Computed values

r2SCAN+rVV10 run on (Al, P) co-doped monoclinic Hf₀.₅Zr₀.₅O₂ (P21/c) with 6.25% Al and 6.25% P on the cation sites, zero stress, one Hf₁₄Zr₁₄Al₂P₂O₆₄ special quasirandom structure (SQS) (remark: a more distorted form of the stress-free monoclinic phase is lower) finished: effective coordination number around P = 4.0, average bond length of P = 1.549 Å, effective coordination number around O = 3.0, average bond length of O = 2.033 Å